Simulation summary

single Cu adatom on a 1-ML pseudomorphic Pd overlayer on Mo(110); DFT (PBEsol) (remark: not checked against measurements; the added element's arrangement is assumed); hopping diffusion barrier in the easiest direction: 0.329 eV
amorphous InGaZnO4, O atom (neighbours Zn at 1.97 Å (which has 4 O), Zn at 2.04 Å (3 O), Zn at 2.07 Å (4 O), In at 2.13 Å (5 O); 2.78 Å from the defect) at an O vacancy (charge 0; the missing O was bonded to 1 Ga and 2 Zn; nearest metals Zn at 1.6 Å, Ga at 1.7 Å, Zn at 1.8 Å, Zn at 2.7 Å and Zn at 3.3 Å); DFT (r2SCAN) (remark: such values missed their lab check; a learned potential made the glass); quadrupole coupling C_Q of ¹⁷O: -2.20 MHz; field-gradient asymmetry η: 0.75
α-cristobalite SiO2(101) with 4.9 single silanols per nm², reaction O-SiMe2(NMe2)* + O3 → O-SiMe(NMe2)(CH2-OOOH)* (oxidant's insertion; following O-H* + SiMe2(NMe2)2 → O-SiMe2(NMe2)* + HNMe2; the grafted Si is bonded to one O of the surface), 1.63 nm² cell; r2SCAN+rVV10; length of the new C-O bond in the product: 1.44 Å; length of the new H-O bond in the product: 0.97 Å
polar orthorhombic ZrO2 (space group 29) with cation-site Sr at 3.12% and compensating O vacancies on 1.56% of the O sublattice, on a (111) polar-phase template at -3% epitaxial strain, in its own energetically favored orientation, one Zr31SrO63 quasirandom configuration; DFT (PBEsol) (remark: not checked against measurements); energy relative to the polar Pca21 film: -0.4 meV per formula unit